According to DFT-r2SCAN, a (221̄) slab of Sc₃Al₈Ge [C2/m, No. 12] has an E_surf of 1.11 J/m2.